Mg₃SeTe₃Zn (No. 6) was studied in HSE06, where its cell volume per atom equals 30.7 Å3/atom.